According to PET-OMAD-S (machine-learned potential), the (100) face of BaZn$_2$AsSb [No. 129] (4.8 Å thick layer) has a surface energy of 0.47 J/m2.
At the HSE06 level, the (001) face of AuAsTe [No. 12] (13.1 Å thick layer) (remark: doubtful: it includes the strain energy of another functional's geometry) shows a surface energy of 0.04 J/m2.